Computed values

Task: estimate the r²SCAN result for In2Te [Cmcm].
Answer: distance from indium to the furthest atom in its first coordination sphere 3.208 angstrom

Q: What does WC give for Rh5V4Nb [P4/mmm] (uniaxial [100] strain of +2.4%)?
A: The electronic density of states near the Fermi level (within about 0.2 eV) is 1.132 states/eV per atom.

Q: What does TASK give for Al4Mo3 [I4/mmm]?
A: The electronic density of states near the Fermi level (within about 0.2 eV) is 0.598 states/eV per atom.

Task: estimate the PBEsol+DMFT result for Fe9ScY2 [R-3m].
Answer: calculated energy band gap 0.00 eV

Task: estimate the r²SCAN result for Ru5Rh3 [P2/m] (external pressure of 6 GPa).
Answer: average volume per atom 13.4 Å³/atom

Task: estimate the r²SCAN result for Ni4CuCo3 [Cm] (+3% biaxial strain parallel to (001)).
Answer: unit-cell edge length a 16.72 angstrom, lattice parameter b 2.522 angstrom, c 4.258 angstrom, theoretical density 8.832 g/cm³, mean distance to the closest neighbouring atom 2.456 angstrom and minimum first-shell coordination distance d_min of Co 2.428 angstrom

Task: estimate the AM05 result for OsMoNb6 [Pmmm].
Answer: electronic density of states near the Fermi level (within about 0.2 eV) 0.658 states/eV per atom

Task: estimate the GGA-PBEsol result for MnPdCoFe3 [P3m1].
Answer: electronic density of states near the Fermi level (within about 0.2 eV) 1.230 states/eV per atom, DOS spin polarization near EF -11.36 %, maximum local spin moment 2.954 μB, E_MCA (positive: easy axis, negative: easy plane) -0.116 meV/atom, magnetocrystalline anisotropy constant K (K > 0 for an easy axis) -1.558 MJ/m³ and orbital magnetic moment μL of the most magnetic species 0.012 μB

Q: What does LDA give for AlIn2TeSe2 [Cm]?
A: The electron effective mass m* is 0.12 m0.

Task: estimate the vdW-DF-cx result for ZnMn2CrO6 [R3] (+1.5% biaxial strain in the (0001) plane).
Answer: calculated energy band gap 0.00 eV

Q: What does DD-PBE0 give for GeH3BCl5AsSi [P21/m] (at 1 GPa)?
A: The calculated minimum direct band gap is 4.909 eV.

Task: estimate the GGA-PBEsol result for Ir3Mo2 [P3m1] (external pressure of 12 GPa).
Answer: average volume per atom 14.1 Å³/atom

Q: What does r²SCAN give for Sc2O [P-3m1]?
A: The electronic density of states near the Fermi level (within about 0.2 eV) is 0.899 states/eV per atom, the mean carrier speed at the Fermi energy is 2.714 10⁵ m/s, the Hill-averaged shear modulus GH is 57.21 GPa, the Young's modulus E in the Hill approximation is 146.7 GPa, the C11 is 226.5 GPa and the C12 is 42.78 GPa.

Q: What does LDA+U give for Pb5CoGd [P4/mmm]?
A: The net magnetic moment μ is 1.08 μ_B/atom.

Q: What does HSE give for BiSnCuSb [Pm]?
A: The electronic density of states near the Fermi level (within about 0.2 eV) is 0.277 states/eV per atom.

Q: What does GGA-PBEsol give for CdSnS2 [P-3m1]?
A: The C44 is 27.46 GPa, the νH is 0.332, the vL (polycrystal) is 4.370 km s⁻¹, the S-wave velocity of the polycrystalline material is 2.191 km s⁻¹ and the Debye characteristic temperature from elastic data is 260.6 K.